At the detailed balance with unit sticking on rev-vdW-DF2 level, SiI4* on Si-terminated t-MoSi2(112) (remark: this method missed its lab check on binding energies; an adsorbate has partly split; some starts fell apart, so it may be short-lived) shows a log10 of the desorption rate constant in s⁻¹ (200 °C) of -5.3, a log10 of the desorption rate constant in s⁻¹ (300 °C) of -1.6 and a log10 of the desorption rate constant in s⁻¹ (400 °C) of 1.0.
According to detailed balance with unit sticking on r²SCAN+rVV10//rev-vdW-DF2, C2H2 on Al-terminated gamma-TiAl(110) (remark: the same calculation in rev-vdW-DF2 missed its lab check on binding energies; the slab's lower magnetic state isn't used) has a log10 of the desorption rate constant in s⁻¹ (200 °C) of -13.0, a log10 of the desorption rate constant in s⁻¹ (300 °C) of -7.8 and a log10 of the desorption rate constant in s⁻¹ (400 °C) of -4.1.
According to detailed balance with unit sticking on optB88-vdW//rev-vdW-DF2, SiCl3I on the Si/Ti-terminated C54 TiSi2(131) surface (a < b < c setting) (remark: the same calculation in rev-vdW-DF2 missed its lab check on binding energies; an adsorbate has partly split; some starts fell apart, so it may be short-lived) has a log10 of the desorption rate constant in s⁻¹ (200 °C) of -8.5, a log10 of the desorption rate constant in s⁻¹ (300 °C) of -4.3 and a log10 of the desorption rate constant in s⁻¹ (400 °C) of -1.3.
According to detailed balance with unit sticking on RPBE//rev-vdW-DF2, the CH2NH adsorbate on Mo(321) (remark: the same calculation in rev-vdW-DF2 missed its lab check on binding energies) has a log10 of the desorption rate constant in s⁻¹ (200 °C) of -1.9, a log10 of the desorption rate constant in s⁻¹ (300 °C) of 1.5 and a log10 of the desorption rate constant in s⁻¹ (400 °C) of 3.8.